compound & space group & case & method & remark & result & experimental value \\
\hline
MoW$_2$Si$_6$ & C222 & - & HSEsol & - & calculated band-gap energy 0.28 eV & - \\
Ga$_2$Zn$_2$Na (100) surface & I4/mmm & d$_{slab}$ = 7.9 Å & PBEsol & doubtful: it includes the strain energy of another functional's geometry & surface formation energy 0.92 J/m² & - \\
Cu$_2$Ni & Immm & $\mathrm{C_{i}}^{×}$, supercell size: 27 atoms & PBEsol & doubtful & density of electronic states g(E) within roughly 0.4 eV on either side of the Fermi level 0.707 states/eV per atom & - \\
Bi$_2$AuAgSr$_2$ (11$\bar{2}$0) surface & P$\bar{6}$m2 & d$_{slab}$ = 9.8 Å & PBE+D3(BJ) & - & calculated min. direct gap 0.290 eV & - \\
AlCl3 & C2/m & sheet, 4 layers & r2SCAN+D3(BJ) & - & directional harmonic mean hole mass ⟨1/m$_h$*⟩⁻¹ 1.821 m₀ & - \\
β-silicon nitride & P6$_3$/m & $\mathrm{N_{i}}^{×}$, 28-atom simulation cell, N-rich chemical potentials & PBE+D3(BJ) & doubtful: it includes the strain energy of another functional's geometry & E$_f$ 4.79 eV & - \\
Nb & - & (001) film, about 12 Å thick, with Ti for the outermost Nb & PBE & - & average nearest-neighbor distance 2.809 angstrom; separation of the outermost nuclei along the surface normal 9.565 angstrom; separation between a replacement atom and the closest atom in the rest of the thin film 2.771 angstrom & - \\
Ga$_2$InAs$_2$Sb & P3m1 & $\mathrm{Bi_{Sb}}$, 1-in-4 replacement & LDA & - & lattice parameter along the a axis 4.190 angstrom; c lattice constant 10.28 angstrom; mean distance between the dopant and its 4 nearest neighbours 2.652 angstrom; change in average atomic volume 0.907 % & - \\
beta-germanium nitride (0001) surface & - & d$_{slab}$ = 6.2 Å & SevenNet-l3i5 (machine-learned potential) & - & surface formation energy 1.92 J/m² & - \\
CsCl-type cesium bromide & - & - & PBEsol & - & average ε$_∞$ 3.192; polarization-averaged long-wavelength refractive index 1.786; double refraction (n$_e$ − n$_o$) 0.000 & electronic permittivity = 2.78 (CsCl structure, 290 K), refractive index = 1.663 (cubic, single crystal, at 10000 nm, 298 K) \\
IrSbTe & Pca2$_1$ & - & PBEsol & doubtful & formation energy per atom -0.44 eV/atom & - \\
Ni2Si & Pnma & neutral Ni vacancy (site 1 of 2), 24-atom cell, Si-rich & PBEsol & - & E$_f$ 0.44 eV & - \\